1. lithium magnesium thallium fluoride (LiMgTlF4) in I4mm, No. 107: rSCAN (remark: doubtful: it includes the strain energy of another functional's geometry) formation energy per atom -2.95 eV atom⁻¹
2. rubidium silver gold sulfide (RbAg2AuS2) in C2/m, No. 12: GGA-PBEsol formation energy per atom -0.42 eV atom⁻¹
3. TlCaSbBr2F4 in C2, No. 5: GGA-PBEsol formation energy per atom -2.20 eV atom⁻¹
4. Ag2KPSe4 in I-42m, No. 121: r²SCAN formation energy per atom -0.48 eV atom⁻¹
5. KLi5F6 in C2/m: r²SCAN formation energy per atom -3.01 eV atom⁻¹
6. SnZn4SiO8 in I-4, No. 82: r²SCAN formation energy per atom -1.88 eV atom⁻¹
7. HfZr2Ti3Nb3Ga3 in Cmm2: PET-OMAD-S (machine-learned potential) formation energy per atom -0.29 eV atom⁻¹
8. calcium platinum phosphide (CaPtP) in P63/mmc, No. 194: PET-OMat-S (machine-learned potential) formation energy per atom -1.12 eV atom⁻¹
9. Sc2C in R-3m: MS0 formation energy per atom -0.53 eV atom⁻¹
10. Ir-Ag-Cu-Al compound IrAgCuAl in F-43m, No. 216: HSE formation energy per atom -0.25 eV atom⁻¹
11. Sc-Mn-Cu-Pt compound ScMnCuPt in F-43m, No. 216: HSE formation energy per atom -0.71 eV atom⁻¹
12. In-Sn-Pb compound In4Sn3Pb in C222, No. 21: GGA-PBEsol formation energy per atom 0.00 eV atom⁻¹
13. lithium zinc thorium telluride (Li2ZnThTe4) in P2/m, No. 10: r²SCAN formation energy per atom -1.01 eV atom⁻¹
14. GaAl3SiO8 in Cm, No. 8: MACE-MPA-0 (machine-learned potential) formation energy per atom -2.84 eV atom⁻¹
15. magnesium mercury zinc selenide (MgHg2Zn2Se5) in I-4m2, No. 119: mBEEF formation energy per atom -0.64 eV atom⁻¹
16. AgRbSeTe2 in C2/c, No. 15: MACE-MPA-0 (machine-learned potential) formation energy per atom -0.42 eV atom⁻¹